ZrCaO₃ in R3c by HSE06 => formation enthalpy -3.42 eV/atom [observed: ZrCaO3 (Pnma): formation enthalpy = -1765.2 kJ/mol (298 K)]
Cd2HgZnS4 in P-4m2 by r2SCAN => cell volume per atom 24.0 Å³/atom
ZrHf₃O₈ in P4̄3m by PBEsol => cell volume per atom 10.9 Å³/atom
LaGeAl in P6₃/mmc by vdW-DF-cx (remark: doubtful) => DOS near E_F (about ±0.2 eV) 0.258 states/eV per atom
MgCdS2 in P3m1, -3% uniaxial strain along [1-100] by optB86b-vdW => calculated smallest valence-to-conduction band gap at the same k-point 1.823 eV
Al₂In₄PN₅ in P3m1 by PBEsol => G_Hill 52.94 GPa, E_VRH 139.7 GPa, C11 198.6 GPa, C12 87.74 GPa, C13 85.41 GPa, C33 253.8 GPa
AlCd₂AgTe₄ in I4̄2m, pressure: 1.5 GPa by r2SCAN (remark: without LO-TO splitting) => highest phonon wavenumber at q = 0 (without LO–TO splitting) 311 cm^-1
AlIn₃NSb₃ in Amm2 by PET-MAD-S 1.6 (machine-learned potential) (remark: without LO-TO splitting) => highest phonon wavenumber at q = 0 (without LO–TO splitting) 450 cm^-1
NbTi3Si2Ge2 in Pmmm by MACE-MPA-0 (machine-learned potential) => compression modulus 135 GPa
Cd₄MgSe₅ in R3m, under biaxial strain of +2.4% in the (0001) plane by HSE06 => calculated smallest valence-to-conduction band gap at the same k-point 1.597 eV, total energy per atom referenced to zero strain 8.792 meV/atom, average in-plane stress (σ_xx + σ_yy)/2 (tensile > 0) 2.024 GPa
GeO₂ in Pnma by SevenNet-0 (machine-learned potential) => formation enthalpy -1.62 eV/atom [observed: GeO2 (phase not stated): formation enthalpy = -1.857 eV/atom (298 K)]
ScPd2Zn3 in P6/mmm by r2SCAN => out-of-plane (c-axis) ρλ product 7.480 10⁻¹⁶ Ω m²
GaHfCo₂ in P4/mmm by vdW-DF3-opt2 => calculated band-gap energy 0.00 eV
InMoHf₂ in P4/mmm by PET-OMat-S (machine-learned potential) => C44 65.30 GPa, VRH Poisson's ratio 0.293, longitudinal wave speed c_L in a polycrystal 4.058 km s⁻¹, transverse wave speed c_T in a polycrystalline solid 2.197 km s⁻¹, Debye temperature from elastic constants 267.7 K
SnPb₅S₅Se in P3m1, under biaxial strain of +2.4% in the (0001) plane by r2SCAN => calculated smallest valence-to-conduction band gap at the same k-point 0.503 eV
MoNbS₄ in Pm by LDA => DOS near E_F (about ±0.4 eV) 0.541 states/eV per atom
La₂OTe₂ in Ibam by r2SCAN => cell volume per atom 28.5 Å³/atom
CuRh₂Ir₂ in Cm, pressure: 20 GPa by HSE06 => lowest optical phonon frequency at Γ (imaginary shown as negative) 166.2 cm^-1
AlGa₂B₂P₅ in R3m by HISS => cell volume per atom 16.5 Å³/atom
AlMg₂NaTe₄ in I4̄2m by PBEsol (remark: without LO-TO splitting) => highest phonon wavenumber at q = 0 (without LO–TO splitting) 310 cm^-1
rock-salt BaO in Fm-3m, +1.2% biaxial strain in the (001) plane by LDA => total energy per atom referenced to zero strain 2.770 meV/atom, average in-plane stress (σ_xx + σ_yy)/2 (tensile > 0) 1.915 GPa
Cd₂RaSb₂ in P3̄m1, pressure: 6 GPa by LDA+SOC => calculated band-gap energy 0.00 eV
AgTiSc in P4/nmm by PET-OMAD-S (machine-learned potential) (remark: without LO-TO splitting) => highest phonon wavenumber at q = 0 (without LO–TO splitting) 283 cm^-1
SbB3N4 in P-4m2 by HSE06 => formation enthalpy -0.29 eV/atom
PbBaTe₂ in R3m by PBEsol => electron band mass 0.21 mₑ
AgPdSc in I4mm by SCAN => calculated band-gap energy 0.00 eV
Cd₂Hg₂SeTe₃ in Amm2 by MS2 (remark: doubtful: it includes the strain energy of another functional's geometry) => formation enthalpy -0.29 eV/atom
ZrSc₂CaO₆ in R3 by HSE06 => calculated smallest valence-to-conduction band gap at the same k-point 6.156 eV
ZnPbMg₂Se₄ in I4̄2m by LDA => calculated smallest valence-to-conduction band gap at the same k-point 2.074 eV
Al₂Ag₂Se₂TeS in P1 by PBEsol => cell volume per atom 24.4 Å³/atom
AgCa₂LiCl₆ in R3 by r2SCAN => formation enthalpy -2.17 eV/atom
ScCsS₂ in C2/c by r2SCAN (remark: without LO-TO splitting) => highest phonon wavenumber at q = 0 (without LO–TO splitting) 423 cm^-1